{"compound": "baddeleyite-type hafnium dioxide", "system": "nitrogen–yttrium defect pair (N_O–Y_Hf)", "method": "DFT-r2SCAN", "pair binding energy (N_O⁴⁺ + Y_Hf⁻ ⇌ (N_O–Y_Hf)³⁺, positive if bound) [eV]": 1.18, "pair binding energy (N_O⁻ + Y_Hf⁻ ⇌ (N_O–Y_Hf)²⁻, positive if bound) [eV]": -0.40}
{"compound": "NiIrO₄", "space_group": "Cmmm", "method": "DFT-r2SCAN", "total magnetic moment per atom [μ_B/atom]": 0.00}
{"compound": "CmSi₂(001) surface", "space_group": "I4₁/amd", "system": "outermost layer Si, subsurface Cm", "method": "DFT-r2SCAN", "specific surface energy [J m⁻²]": 1.00}
{"compound": "ZrMn₄Al(110) surface", "space_group": "F4̄3m", "system": "outermost layer a half-occupied layer of Mn, subsurface ZrMn₂Al", "method": "DFT-r2SCAN", "on-site magnetic moment μ of the outermost Mn atoms [Bohr magnetons]": 3.99}
{"compound": "SrIn(010) surface", "space_group": "Fdd2", "system": "outermost layer Sr, subsurface Sr and 2 In", "method": "DFT-r2SCAN", "workfunction [eV]": 2.42}
{"compound": "strontium nitride fluoride", "space_group": "Fd3̄m", "system": "sulfur replacing fluorine", "method": "DFT-HSE06", "remark": "further charges may be stable", "acceptor ionization energy (0/-) [eV]": 0.57, "charge-state transition level (0/-) under the CBM [eV]": 1.87}
{"compound": "hexagonal La2O3", "space_group": "P-3m1", "system": "Mo on La's site, in the growth that favours it most", "method": "r²SCAN with HSE06 band edges", "charge-state +3 formation energy (EF at the VB maximum) [eV]": -6.67, "charge-state +2 formation energy (EF at the VB maximum) [eV]": -4.12, "charge-state 0 formation energy (EF at the VB maximum) [eV]": 3.06, "charge-state -1 formation energy (EF at the VB maximum) [eV]": 6.80, "charge-state -2 formation energy (EF at the VB maximum) [eV]": 10.79, "charge-state -3 formation energy (EF at the VB maximum) [eV]": 15.95}
{"compound": "monoclinic zirconium oxide", "system": "interstitial molybdenum atom", "method": "r²SCAN with HSE06 band edges", "remark": "further charges may be stable", "charge-state transition level (6+/5+) referenced to the VBM [eV]": 0.70, "charge-state transition level (6+/5+) under the CBM [eV]": 4.51, "charge-state transition level (5+/4+) referenced to the VBM [eV]": 1.62, "charge-state transition level (5+/4+) under the CBM [eV]": 3.58, "charge-state transition level (4+/3+) referenced to the VBM [eV]": 2.03, "charge-state transition level (4+/3+) under the CBM [eV]": 3.17}